DFT results

Q: What does HSE06+D3 give for C10H6Se2 [P-1] (-1% biaxial strain in the (001) plane)?
A: The calculated band gap is 3.07 eV.

Task: estimate the mBJ result for YScCu2Te4 [P2/m].
Answer: mean electron effective mass 0.40 electron masses

Q: What does GFN1-xTB (tight binding) give for Ga2SiO5 [Pnma] (at 3 GPa)?
A: The volume is 11.8 Å³ per atom.

Task: estimate the DFT-r2SCAN result for Ir8AgAu [P2/m].
Answer: mean distance from the Ir site to its 12 nearest neighbours 2.739 Å

Q: What does DFT-r2SCAN give for Mo5Ni2 [C2/m] (at 9 GPa)?
A: The lattice constant a is 12.25 Å, the lattice constant b is 2.578 Å, the lattice constant c is 6.659 Å, the density is 10.24 g/cm³, the mean distance to the nearest neighbour is 2.563 Å and the shortest distance from Mo to its first shell of neighbours is 2.559 Å.

Q: What does DFT-PBEsol give for La4Co2ZnCd2 [Pm] (-3% biaxial strain in the (001) plane)?
A: The density of states within about 0.2 eV of the Fermi level is 0.794 states/eV per atom, the energy relative to the unstrained cell is 9.543 meV/atom and the mean in-plane stress, positive in tension is -2.059 GPa.

Task: estimate the r²SCAN+rVV10 result for Mg3Pt2In2 [R-3m].
Answer: formation energy -0.62 eV per atom

Q: What does DFT-r2SCAN give for AuCuZn2 [Pmmn]?
A: The lowest optical phonon at the zone centre (negative if imaginary) is 59.24 cm⁻¹.

Q: What does DFT-PBEsol give for Ge5SnS5Se [P3m1] (-1.5% biaxial strain in the (10-10) plane) (remark: doubtful: the cells may differ in a second way, such as a distortion that only some of them made, so their differences needn't come from the stated change)?
A: The density is 4.904 g/cm³, the mean distance to the nearest neighbour is 2.572 Å, the shortest distance from Sn to its first shell of neighbours is 2.728 Å, the longest distance from Sn to its first shell of neighbours is 2.889 Å and the strain normal to the (10-10) plane is 2.821 %.

Q: What does DFT-PBEsol give for Cd2GeSe4 [Aem2]?
A: The volume is 25.9 Å³ per atom.

Task: estimate the DFT-r2SCAN result for r-BN [R3m] (at 3 GPa) (remark: doubtful).
Answer: hole mass (harmonic mean over directions) 0.912 m_e

Task: estimate the DFT (LDA) result for ZrMo3Se2Te6 [P3m1] (remark: doubtful: it includes the strain energy of another functional's geometry).
Answer: formation energy -0.48 eV per atom

Task: estimate the AK13 result for ordered In0.6Sc0.4N [C2/m].
Answer: hole mass (harmonic mean over directions) 0.524 m_e

Q: What does DFT-PBEsol give for FeZn6 [Fm-3m]?
A: The lowest optical phonon at the zone centre (negative if imaginary) is 56.26 cm⁻¹.

Q: What does DFT-PBEsol give for AgCu2PTe4 [P1]?
A: The formation energy is 0.07 eV per atom.

Task: estimate the GFN1-xTB (tight binding) result for Ga2AlAs3 [I-4m2] (-1.2% biaxial strain in the (001) plane).
Answer: energy relative to the unstrained cell 1.747 meV/atom and mean in-plane stress, positive in tension -1.028 GPa